Computed values

Formula	System	Method	Remark	Log10 of the rate constant in cm³ molecule⁻¹ s⁻¹ (100 °C, high-pressure limit)	Log10 of the rate constant in cm³ molecule⁻¹ s⁻¹ (200 °C, high-pressure limit)	Log10 of the rate constant in cm³ molecule⁻¹ s⁻¹ (300 °C, high-pressure limit)	Log10 of the rate constant in cm³ molecule⁻¹ s⁻¹ (400 °C, high-pressure limit)
gas-phase silyl group transfer between Al(CH<sub>3</sub>)<sub>2</sub>Cl and SiH<sub>2</sub>Cl<sub>2</sub> producing Al(SiHCl<sub>2</sub>)(CH<sub>3</sub>)<sub>2</sub> and HCl	-	transition-state theory with Eckart tunneling on ωB97M-V//ωB97X-D3(BJ)	not checked against measurements	-38.5	-33.4	-30.1	-27.7
gas-phase abstraction Al(CH3CH(CH3)O)(CH3)2 + CH3 → Al(CH3CH(CH2)O)(CH3)2 + CH4	-	transition-state theory with Eckart tunneling on r2SCAN-D4//ωB97X-D3(BJ)	-	-18.5	-17.7	-17.0	-16.5
gas-phase silyl group transfer between SiF<sub>4</sub> and Si<sub>2</sub>H<sub>6</sub> producing SiH<sub>3</sub>SiF<sub>3</sub> and SiH<sub>3</sub>F	-	transition-state theory with Eckart tunneling on PBE0-D3(BJ)//ωB97X-D3(BJ)	not checked against measurements	-45.7	-39.0	-34.5	-31.4
metathesis reaction In(CH<sub>3</sub>)<sub>3</sub> + SiH<sub>2</sub>Cl<sub>2</sub> → In(CH<sub>3</sub>)<sub>2</sub>Cl + SiH<sub>2</sub>ClCH<sub>3</sub> in the gas phase	-	transition-state theory with Eckart tunneling on r2SCAN-D4//ωB97X-D3(BJ)	not checked against measurements	-24.9	-22.9	-21.6	-20.6
formation of SiH<sub>3</sub> and H<sub>2</sub> from SiH<sub>4</sub> and a free H atom via gas-phase abstraction	-	transition-state theory with Eckart tunneling on CCSD(T)//ωB97X-D3(BJ)	this method's rates of abstraction were about tenfold off measurements	-12.3	-11.8	-11.4	-11.1
gas-phase silyl group transfer between AlH(CH<sub>3</sub>)<sub>2</sub> and Si<sub>2</sub>Cl<sub>6</sub> producing AlH(SiCl<sub>3</sub>)(CH<sub>3</sub>) and SiCl<sub>3</sub>CH<sub>3</sub>	-	transition-state theory with Eckart tunneling on r2SCAN-D4//ωB97X-D3(BJ)	not checked against measurements	-29.0	-26.2	-24.3	-22.9
the gas-phase oxidative addition Ir(CH2CHCH2)(CO)3 + Si2H6 → Ir(CH2CHCH2)(SiH3)2(CO)3	-	transition-state theory with Eckart tunneling on PW6B95-D3(BJ)//ωB97X-D3(BJ)	the same calculation in ωB97M-V missed its lab check on rates; part of the path wasn't followed, so the barrier may be higher; may be far slower at low pressure	-22.8	-21.0	-19.9	-19.0
the gas-phase ligand exchange Ni(CH2CHCH2)Cp + Zn(C2H5)2 → Ni(C2H5)Cp + Zn(CH2CHCH2)(C2H5)	-	transition-state theory with Eckart tunneling on PW6B95-D3(BJ)//ωB97X-D3(BJ)	not checked against measurements	-22.0	-19.2	-17.7	-17.2
protonolysis reaction SiHCl<sub>3</sub>(g) + H<sub>2</sub>O<sub>2</sub>(g) → SiCl<sub>3</sub>OOH(g) + H<sub>2</sub>(g)	-	transition-state theory with Eckart tunneling on PBE0-D3(BJ)//ωB97X-D3(BJ)	the same calculation in ωB97M-V missed its lab check on rates	-31.7	-28.1	-25.7	-24.0
bimolecular gas-phase exchange BBr₃ + AlCl₃ → BBr₂Cl + AlBrCl₂	-	transition-state theory with Eckart tunneling on ωB97M-V//ωB97X-D3(BJ)	not checked against measurements; overstated, as the saddle lies below the reactants	-11.6	-12.3	-12.7	-13.0
gas-phase reaction between WOCl<sub>4</sub> and SiH<sub>4</sub> yielding the addition product W(SiH<sub>3</sub>)(OH)Cl<sub>4</sub>	-	transition-state theory with Eckart tunneling on ωB97M-V//ωB97X-D3(BJ)	not checked against measurements; may be far slower at low pressure	-41.4	-35.6	-31.7	-28.9
the gas-phase ligand exchange TaF5 + SiCl4 → TaClF4 + SiCl3F	-	transition-state theory with Eckart tunneling on r2SCAN-D4//ωB97X-D3(BJ)	not checked against measurements	-22.4	-20.8	-19.7	-18.9
bimolecular gas-phase O-transfer step from RhCl₃ + N₂O to RhOCl₃ + N₂	-	transition-state theory with Eckart tunneling on ωB97M-V//ωB97X-D3(BJ)	this method missed its lab check on rates; a ground state's spin is unsure	-27.7	-24.5	-22.4	-20.9
metathesis reaction MoOF<sub>4</sub> + Al(CH<sub>3</sub>)<sub>3</sub> → MoO(CH<sub>3</sub>)F<sub>3</sub> + Al(CH<sub>3</sub>)<sub>2</sub>F in the gas phase	-	transition-state theory with Eckart tunneling on r2SCAN-D4//ωB97X-D3(BJ)	not checked against measurements; overstated, as the saddle lies below the reactants	-9.5	-9.7	-10.3	-10.8
gas-phase reaction Mo(MeCp)(CO)(NO) + SiH3OH → MoH(OSiH3)(MeCp)(CO)(NO)	second reactant: a molecular model of a lone silanol, in its smallest model; surface modeled: silica	transition-state theory with Eckart tunneling on PBE0-D3(BJ)//ωB97X-D3(BJ)	not checked against measurements; overstated, as the saddle lies below the reactants	-11.8	-12.6	-13.0	-13.4
gas-phase reaction Si(CH3)3(N(CH3)2) + Si(OOH)(OSiH3)3 → Si(CH3)3(OOSi(OSiH3)3) + HN(CH3)2	second reactant: a molecular model of a hydroperoxide; surface modeled: silica	transition-state theory with Eckart tunneling on r2SCAN-D4//ωB97X-D3(BJ)	not checked against measurements; part of the path wasn't followed, so the barrier may be higher; overstated, as the saddle lies below the reactants	-18.0	-18.1	-18.1	-18.1